Simulation summary

## Pb4SnSSe4 (I4/m), (110) surface, 13.5 Å film
HSE06 results
surface energy σ: 0.23 J m⁻²

## RhPdZnAl (P4mm), (110) facet, 6.4-Å-thick slab
PET-MAD-S 1.6 (machine-learned potential) results
surface energy σ: 1.69 J m⁻²

## Ca2Pd6Sb (C2/m), (100) facet, 19.0-Å-thick slab
r2SCAN-L results
remark: doubtful: it includes the strain energy of another functional's geometry
surface energy σ: 1.08 J m⁻²

## CdCo2F6 (P-31m), (10-10) surface, 13.4 Å film
HSEsol results
remark: doubtful: it includes the strain energy of another functional's geometry
surface energy σ: 0.79 J m⁻²

## HgBi2 (P-3m1), (10-10) surface, 11.7 Å film
rVV10 results
remark: doubtful: it includes the strain energy of another functional's geometry
surface energy σ: 0.63 J m⁻²

## FeNbGe2 (P4/nmm), (100) facet, 5.4-Å-thick slab
PBEsol results
surface energy σ: 2.05 J m⁻²

## HgZn2S3 (P21), (110) facet, 11.4-Å-thick slab
HSE06 results
surface energy σ: 0.30 J m⁻²

## PtSiS (Pca21), (100) surface, 11.5 Å film
PBEsol results
surface energy σ: 1.44 J m⁻²

## Ti2V4W3 (P-3m1), (11-20) facet, 8.7-Å-thick slab
HSEsol results
remark: doubtful: it includes the strain energy of another functional's geometry
surface energy σ: 2.88 J m⁻²

## SrGeN2 (I-42d), (110) facet, 8.0-Å-thick slab
vdW-DF-cx results
remark: doubtful: it includes the strain energy of another functional's geometry
surface energy σ: 1.29 J m⁻²

## In2AlPAs2 (I-4m2), (100) facet, 6.2-Å-thick slab
LDA results
remark: doubtful: it includes the strain energy of another functional's geometry
surface energy σ: 0.85 J m⁻²

## CaAl2Te4 (P4/nbm), (100) facet, 4.0-Å-thick slab
PBEsol results
surface energy σ: 0.23 J m⁻²

## BaZrF6 (barium fluorozirconate) (Cmme), (110) facet, 9.5-Å-thick slab
BEEF-vdW results
remark: doubtful: it includes the strain energy of another functional's geometry
surface energy σ: 0.27 J m⁻²

## Ba2Pt2Al (R-3m), (10-10) surface, 5.0 Å film
SCAN+rVV10 results
remark: doubtful: it includes the strain energy of another functional's geometry
surface energy σ: 0.91 J m⁻²

## LaRhGa (P4/nmm), (100) facet, 10.7-Å-thick slab
LDA results
remark: doubtful: it includes the strain energy of another functional's geometry
surface energy σ: 1.22 J m⁻²

## Zr4Ag (I4/m), (110) facet, 15.1-Å-thick slab
PBEsol results
surface energy σ: 2.30 J m⁻²

## Ti3Ta2C4 (C2/m), (001) facet, 13.0-Å-thick slab
PBEsol results
surface energy σ: 2.85 J m⁻²

## NbSeI (F-43m), (110) facet, 9.4-Å-thick slab
r2SCAN+SOC results
remark: doubtful: it includes the strain energy of another functional's geometry
surface energy σ: 0.69 J m⁻²

## Ba3LaO4 (Pmn21), (010) facet, 7.6-Å-thick slab
LDA results
remark: doubtful: it includes the strain energy of another functional's geometry
surface energy σ: 0.39 J m⁻²

## NbPtGe (P21/m), (010) surface, 5.8 Å film
r2SCAN+SOC results
remark: doubtful: it includes the strain energy of another functional's geometry
surface energy σ: 1.98 J m⁻²

## CsZnInCl6 (P312), (11-20) surface, 12.9 Å film
r2SCAN results
surface energy σ: 0.12 J m⁻²

## CdHg2Zn2Te5 (R3m), (010) surface, 4.5 Å film
r2SCAN+SOC results
remark: doubtful: it includes the strain energy of another functional's geometry
surface energy σ: 0.17 J m⁻²

## ordered In2S1.5Se1.5 (C2), (100) facet, 19.6-Å-thick slab
PBEsol results
surface energy σ: 0.36 J m⁻²

## AgIn4 (I4/m), (001) facet, 9.8-Å-thick slab
PBEsol results
remark: doubtful: the cells may differ in a second way, such as a distortion that only some of them made, so their differences needn't come from the stated change
surface energy σ: 0.34 J m⁻²